Computed values

- SrLaPSe [P4/mmm]: r²SCAN calculated band gap 0.53 eV